* [Fe(NH₃)₆]³⁺(aq), octahedral, one unpaired electron: ωB97M-V/SMD//B3LYP-D4 with no outer waters iron–ammonia Wiberg bond order 0.39
* [Fe(NH₃)₂(H₂O)₄]²⁺(aq), octahedral geometry, quintet state: ωB97M-V/SMD//B3LYP-D4 with no outer waters iron–ammonia Wiberg bond order 0.22, Wiberg bond index (WBI) of the Fe–water bond 0.14